Computed values

TASK on r2SCAN+rVV10 geometries predicts that a shorted FeCAP made of (111)-oriented Pca21 Hf₀.₅Zr₀.₅O₂ and Ru(0001) electrodes (6 cation planes thick, ordered alloy, hcp Ru strained to fit the film, abrupt single-domain model, polarization counted from cubic fluorite, with Mo in place of all the outermost cations and 1 O added for each outermost cation at its top interface) (remark: not checked against measurements; rough, as the potential in the film isn't linear; such voltages were far off in lab checks, mostly with the wrong sign) has a built-in voltage (Φ_Bn,top − Φ_Bn,bottom)/q at D = 0 of 0.47 V.